Computed values

formula; symmetry; functional; calculated band gap [eV]
NaBiHf2O6; Pmc21; DD-RSH-CAM with spin-orbit coupling; 5.14